Computed values

| formula | space group | functional | result |
|---|---|---|---|
| La$_3$Mg$_2$Sn$_4$ | C2/m, No. 12 | r2SCAN | Mg-site V$_{zz}$ 0.64 ×10²¹ V/m²; asymmetry parameter of the electric field gradient at Mg 0.41; Mg quadrupolar coupling constant C$_Q$ (absolute value) 3.08 MHz; highest Mg NQR frequency 0.896 MHz |
| MnPtRh$_2$ | I$\bar{4}$m2, No. 119 | r2SCAN | mean atoms-in-molecules (AIM) charge on Mn 0.97 e; mean atoms-in-molecules (AIM) charge on Rh -0.17 e; mean atoms-in-molecules (AIM) charge on Pt -0.64 e |
| C$_{28}$H$_{24}$N$_2$O$_4$S$_2$ | P$\bar{1}$, No. 2 | r2SCAN+rVV10 shifted to the HSE06 gap | index of refraction at 589 nm for light polarized 29° from the c-axis 1.69; principal refractive index at 589 nm (23° from a) 1.85; refractive index at 589 nm in a direction 20° from the b axis 2.22 |
| Al$_4$Cu$_3$GaLa$_2$ | P$\bar{4}$m2, No. 115 | r2SCAN | R(450 nm) 57 %; R(550 nm) 53 %; R(633 nm) 53 %; R(650 nm) 52 % |